According to HSE06, Ca₄Au₄BiSb₃ in P4̄3m has an enthalpy of formation of -0.8 eV atom⁻¹.
According to HSE06, BaGeF4 in Amm2 (remark: doubtful: it includes the strain energy of another functional's geometry) has an enthalpy of formation of -3.0 eV atom⁻¹.